{"formula": "ScTi5Co6", "sg": "Immm", "xc": "PBEsol+DMFT", "largest screened d-shell local moment in the paramagnetic phase [Bohr magnetons]": 0.443, "max. d-shell μ_inst [Bohr magnetons]": 1.623, "m*/m_band": 1.649}
{"formula": "orthorhombic RbPS3", "sg": "Immm", "case": "neutral S vacancy (3-fold site), 40 atoms per supercell", "xc": "DD-r²SCANH", "calculated maximum bandgap in the neighbourhood of the Fermi energy [eV]": 4.115, "calculated highest occupied to lowest unoccupied eigenvalue gap [eV]": 4.115}
{"formula": "orthorhombic Ga4Pd7CoSc2Mg2", "sg": "Imma", "case": "long dopant–dopant distance", "xc": "PBEsol", "electronic DOS in a window of about ±0.4 eV centered on the Fermi energy [states/eV per atom]": 0.514, "spin polarization around the Fermi energy [%]": -2.20, "total magnetic moment per cell [Bohr magnetons]": 0.785, "max. atomic spin moment ms [Bohr magnetons]": 0.366}
{"formula": "orthorhombic Sc8Si4CN", "sg": "Cmmm", "xc": "r²SCAN", "electronic DOS in a window of about ±0.4 eV centered on the Fermi energy [states/eV per atom]": 0.523, "mixing energy relative to Sc4Si2N and Sc4Si2C in the I4/mmm structure [meV atom⁻¹]": -1.674}
{"formula": "orthorhombic GaAlZnSe4", "sg": "Imma", "xc": "LDA", "E_f [eV/atom]": -0.67}
{"formula": "Sc4IrNi2Cu", "sg": "R-3m", "case": "Fe substituting for Ni, 25% Fe", "xc": "LDA", "electronic DOS in a window of about ±0.4 eV centered on the Fermi energy [states/eV per atom]": 0.653}
{"formula": "triclinic MnCl2Br2", "sg": "P-1", "xc": "HSE06", "calculated maximum bandgap in the neighbourhood of the Fermi energy [eV]": 1.155, "calculated highest occupied to lowest unoccupied eigenvalue gap [eV]": 1.155, "max. atomic spin moment ms [Bohr magnetons]": 3.470}
{"formula": "SrAgZn2In", "sg": "Imm2", "xc": "SevenNet-0 (machine-learned potential)", "E_f [eV/atom]": -0.26}